## zinc oxide/Mg0.375Cd0.25Zn0.375O interface on a (0001) Cd0.25Zn0.75O substrate
HSE06 + SOC results
remark: this method failed a lab check: barrier for holes
valence band offset Ev(ZnO) − Ev(Mg0.375Cd0.25Zn0.375O): 0.254 eV

## PbHf0.25Ge0.75O3/NaSbO3 on SrTiO3(001)
a dielectric-dependent hybrid + SOC results
valence band offset Ev(PbHf0.25Ge0.75O3) − Ev(NaSbO3): 1.50 eV
computed band gap Eg of PbHf0.25Ge0.75O3: 3.11 eV
computed band gap Eg of NaSbO3: 3.31 eV

## β-Ga1.75In0.25O3/β-In0.5Al1.5O3 interface on a (010) β-Ga1.75In0.25O3 substrate
a dielectric-dependent hybrid + SOC results
remark: this method failed a lab check: barrier for holes
valence band offset Ev(β-Ga1.75In0.25O3) − Ev(β-In0.5Al1.5O3): 0.168 eV

## strontium titanate/strontium germanate interface on a (001) LaAl0.5Ga0.5O3 substrate
a dielectric-dependent hybrid + SOC results
valence band offset Ev(SrTiO3) − Ev(SrGeO3): 0.122 eV
computed band gap Eg of SrTiO3: 3.58 eV
computed band gap Eg of SrGeO3: 2.39 eV

## Al0.125Ga0.875As0.5Sb0.5/Al0.5625In0.4375As interface on a (001) InP substrate
HSE06 + SOC results
valence band offset Ev(Al0.125Ga0.875As0.5Sb0.5) − Ev(In0.4375Al0.5625As): 0.628 eV
computed band gap Eg of Al0.5625In0.4375As: 1.53 eV

## β-Ga1.5Al0.5O3/β-AlGaO3 interface on a (001) β-Ga1.5Al0.5O3 substrate
a dielectric-dependent hybrid + SOC results
remark: this method failed a lab check: barrier for holes
valence band offset Ev(β-Ga1.5Al0.5O3) − Ev(β-AlGaO3): 0.131 eV

## Al0.1875Ga0.8125N/In0.0625Ga0.9375N on Al0.1875Ga0.8125N(0001)
HSE06 + SOC results
remark: this method failed a lab check: barrier for holes
valence band offset Ev(Al0.1875Ga0.8125N) − Ev(In0.0625Ga0.9375N): -0.228 eV

## Ga0.875In0.125N/Ga0.75Al0.25N interface on a (10−10) GaN substrate
HSE06 + SOC results
remark: this method failed a lab check: barrier for holes
valence band offset Ev(In0.125Ga0.875N) − Ev(Al0.25Ga0.75N): 0.307 eV

## NaTaO3/AgTaO3 on SrTiO3(001)
a dielectric-dependent hybrid + SOC results
valence band offset Ev(NaTaO3) − Ev(AgTaO3): -0.914 eV
computed band gap Eg of NaTaO3: 4.45 eV
computed band gap Eg of AgTaO3: 3.28 eV

## GaSb0.625P0.375/aluminum phosphide interface on a (110) GaAs substrate
HSE06 + SOC results
valence band offset Ev(GaP0.375Sb0.625) − Ev(AlP): 1.58 eV
computed band gap Eg of AlP: 2.05 eV

## strontium stannate/lead titanate interface on a (001) GdScO3 substrate
a dielectric-dependent hybrid + SOC results
valence band offset Ev(SrSnO3) − Ev(PbTiO3): -1.84 eV
computed band gap Eg of SrSnO3: 4.50 eV
computed band gap Eg of PbTiO3: 2.42 eV

## GaP0.6875Sb0.3125/AlP on GaAs(001)
HSE06 + SOC results
valence band offset Ev(GaP0.6875Sb0.3125) − Ev(AlP): 1.08 eV
computed band gap Eg of AlP: 1.89 eV

## magnesium selenide/indium phosphide interface on a (110) InP substrate
HSE06 + SOC results
valence band offset Ev(MgSe) − Ev(InP): -1.38 eV
computed band gap Eg of MgSe: 3.53 eV
computed band gap Eg of InP: 1.38 eV

## BiAlO3/sodium antimonate interface on a (001) LaAlO3 substrate
a dielectric-dependent hybrid + SOC results
valence band offset Ev(BiAlO3) − Ev(NaSbO3): 1.86 eV
computed band gap Eg of BiAlO3: 2.92 eV
computed band gap Eg of NaSbO3: 4.08 eV

## ZnO/Cd0.1875Zn0.8125O on Cd0.25Zn0.75O(0001)
HSE06 + SOC results
remark: this method failed a lab check: barrier for holes
valence band offset Ev(ZnO) − Ev(Cd0.1875Zn0.8125O): -0.124 eV

## Bi0.5La0.5ScO3/calcium stannate interface on a (001) Bi0.5La0.5ScO3 substrate
a dielectric-dependent hybrid + SOC results
valence band offset Ev(La0.5Bi0.5ScO3) − Ev(CaSnO3): 1.59 eV
computed band gap Eg of Bi0.5La0.5ScO3: 3.84 eV
computed band gap Eg of CaSnO3: 4.59 eV

## sodium antimonate/Pb0.5Ca0.5SnO3 interface on a (001) SrTiO3 substrate
a dielectric-dependent hybrid + SOC results
valence band offset Ev(NaSbO3) − Ev(Ca0.5Pb0.5SnO3): -1.64 eV
computed band gap Eg of NaSbO3: 3.31 eV
computed band gap Eg of Pb0.5Ca0.5SnO3: 3.51 eV

## Ga0.6875Al0.3125As/ZnTe0.1875Se0.8125 interface on a (110) GaAs substrate
HSE06 + SOC results
valence band offset Ev(Al0.3125Ga0.6875As) − Ev(ZnSe0.8125Te0.1875): 0.439 eV
computed band gap Eg of Ga0.6875Al0.3125As: 1.72 eV
computed band gap Eg of ZnTe0.1875Se0.8125: 2.02 eV

## germanium/GaAs0.0625P0.4375Sb0.5 interface on a (110) Ge substrate
HSE06 + SOC results
valence band offset Ev(Ge) − Ev(GaAs0.0625P0.4375Sb0.5): 0.153 eV
computed band gap Eg of Ge: 0.716 eV
computed band gap Eg of GaAs0.0625P0.4375Sb0.5: 1.01 eV

## Zn0.875Mg0.125O/Zn0.8125Cd0.1875O interface on a (10−10) Mg0.1875Zn0.8125O substrate
HSE06 + SOC results
remark: this method failed a lab check: barrier for holes
valence band offset Ev(Mg0.125Zn0.875O) − Ev(Cd0.1875Zn0.8125O): -0.200 eV

## β-Al0.25In0.5Ga1.25O3/β-Al1.25In0.5Ga0.25O3 interface on a (−201) β-Al0.75In0.5Ga0.75O3 substrate
a dielectric-dependent hybrid + SOC results
remark: this method failed a lab check: barrier for holes
valence band offset Ev(β-Al0.25In0.5Ga1.25O3) − Ev(β-Al1.25In0.5Ga0.25O3): 0.301 eV

## β-Ga2O3/β-AlGa0.75In0.25O3 interface on a (−201) β-Ga2O3 substrate
a dielectric-dependent hybrid + SOC results
remark: this method failed a lab check: barrier for holes
valence band offset Ev(β-Ga2O3) − Ev(β-AlGa0.75In0.25O3): 0.0388 eV

## Al0.875Ga0.125N/AlN on AlN(0001)
HSE06 + SOC results
remark: this method failed a lab check: barrier for holes
valence band offset Ev(Al0.875Ga0.125N) − Ev(AlN): 0.0379 eV

## PbGe0.5Hf0.5O3/sodium antimonate interface on a (001) LSAT substrate
a dielectric-dependent hybrid + SOC results
valence band offset Ev(PbHf0.5Ge0.5O3) − Ev(NaSbO3): 1.80 eV
computed band gap Eg of PbGe0.5Hf0.5O3: 3.13 eV
computed band gap Eg of NaSbO3: 3.63 eV

## BiScO3/NaTa0.5Nb0.5O3 on KTaO3(001)
a dielectric-dependent hybrid + SOC results
valence band offset Ev(BiScO3) − Ev(NaTa0.5Nb0.5O3): 0.715 eV
computed band gap Eg of BiScO3: 3.52 eV
computed band gap Eg of NaTa0.5Nb0.5O3: 3.55 eV

## Ga0.6875In0.3125P/ZnTe0.125Se0.875 interface on a (110) Ge substrate
HSE06 + SOC results
valence band offset Ev(In0.3125Ga0.6875P) − Ev(ZnSe0.875Te0.125): 0.223 eV
computed band gap Eg of Ga0.6875In0.3125P: 1.93 eV
computed band gap Eg of ZnTe0.125Se0.875: 2.08 eV

## NaTa0.5Sb0.5O3/PbTiO3 on LSAT(001)
a dielectric-dependent hybrid + SOC results
valence band offset Ev(NaTa0.5Sb0.5O3) − Ev(PbTiO3): -1.94 eV
computed band gap Eg of NaTa0.5Sb0.5O3: 5.50 eV
computed band gap Eg of PbTiO3: 2.30 eV

## strontium titanate/LaSc0.75Al0.25O3 interface on a (001) LaSc0.75Al0.25O3 substrate
a dielectric-dependent hybrid + SOC results
valence band offset Ev(SrTiO3) − Ev(LaAl0.25Sc0.75O3): 0.281 eV
computed band gap Eg of SrTiO3: 3.37 eV
computed band gap Eg of LaSc0.75Al0.25O3: 6.28 eV

## AgNbO3/SrSnO3 on PrScO3(001)
a dielectric-dependent hybrid + SOC results
valence band offset Ev(AgNbO3) − Ev(SrSnO3): 1.40 eV
computed band gap Eg of AgNbO3: 2.21 eV
computed band gap Eg of SrSnO3: 4.33 eV

## calcium hafnate/lead metastannate interface on a (001) GdScO3 substrate
a dielectric-dependent hybrid + SOC results
valence band offset Ev(CaHfO3) − Ev(PbSnO3): -0.804 eV
computed band gap Eg of CaHfO3: 6.71 eV
computed band gap Eg of PbSnO3: 3.22 eV

## potassium niobate/potassium metaantimonate interface on a (001) SrTiO3 substrate
a dielectric-dependent hybrid + SOC results
valence band offset Ev(KNbO3) − Ev(KSbO3): 0.371 eV
computed band gap Eg of KNbO3: 2.98 eV
computed band gap Eg of KSbO3: 1.44 eV

## AlN/Al0.75Ga0.25N on AlN(0001)
HSE06 + SOC results
remark: this method failed a lab check: barrier for holes
valence band offset Ev(AlN) − Ev(Al0.75Ga0.25N): -0.127 eV